Calculations on Pt on Ga's site in wurtzite GaN [P63mc] (charge 0, spin 3/2, about C3v symmetry, nucleus: Ga with 4 N at 1.94 to 1.96 Å, 5.21 Å from the atom with the most spin) with HSE (remark: the isotropic part lacks core polarization) yield a principal value of A(⁶⁹Ga) closest to zero of 2.12 MHz, a ⁶⁹Ga A-tensor eigenvalue of intermediate magnitude of 2.12 MHz and a ⁶⁹Ga A-tensor eigenvalue of largest magnitude of 3.10 MHz.